Cl3FPt2Te2 (space group P1)
functional: rVV10
average F nearest-neighbor distance: 2.208 Å